Calculated properties

Pb2Y2O7 (Fd-3m), (110) surface by r2SCAN meta-GGA → specific surface energy 1.08 J/m²